Simulation summary

We ran PET-MAD-S 1.6 (machine-learned potential) on trigonal In₄GaAlN₆ in P3m1, trigonal and found that its wavenumber of the lowest-lying optical phonon at the Brillouin zone centre (negative if imaginary) is 53.28 cm⁻¹.

When Sr2ZrTiO6 in Amm2 is calculated with MACE-MPA-0 (machine-learned potential), the wavenumber of the lowest-lying optical phonon at the Brillouin zone centre (negative if imaginary) is -234.6 cm⁻¹.

When zinc-blende SiC (+3% uniaxial strain along [110]) is calculated with SevenNet-l3i5 (machine-learned potential), the wavenumber of the lowest-lying optical phonon at the Brillouin zone centre (negative if imaginary) is 664.1 cm⁻¹.

We ran SevenNet-l3i5 (machine-learned potential) on LiBiZr2O6 in P4/mmm and found that its wavenumber of the lowest-lying optical phonon at the Brillouin zone centre (negative if imaginary) is -220.9 cm⁻¹.